formula, symmetry, system, theory, remark, result
ZrV2Ga4, I4/mmm, -, GGA-PBEsol, -, N(E) within ~0.4 eV of EF 0.481 states/eV per atom
In6PAs2Sb3, P1, "substitutional Ga on the In site (GaIn) (site 5 of 6), 1-in-12 replacement", GGA-PBEsol, -, calculated energy gap between occupied and unoccupied states 0.000 eV
Rb2CdSbH, P21/m, -, HISS+SOC, -, calculated VBM–CBM gap 2.21 eV
Pd2AuGa2, P4/mbm, "(100)-oriented surface, film thickness 7.1 Å", HSE, doubtful, N(E) within ~0.2 eV of EF 0.385 states/eV per atom
BaIr2B2, I4/mmm, "Cl substituting for B, 1 in 10", LDA, doubtful: it includes the strain energy of another functional's geometry, energy of substitution 0.03 eV
MoMnAs, F-43m, -, GGA-PBEsol, -, lowest optical phonon frequency at Γ (imaginary shown as negative) 211.4 cm⁻¹
Ta3W3S6SbTe5, Cm, dopants far apart, rVV10, "doubtful: the cells may differ in a second way, such as a distortion that only some of them made, so their differences needn't come from the stated change", defect pairing energy (negative when pairing is favourable) -0.035 eV
KCaAs, P4/nmm, "(100)-oriented surface, film thickness 7.6 Å", LDA, doubtful: it includes the strain energy of another functional's geometry, surface energy 0.57 J/m²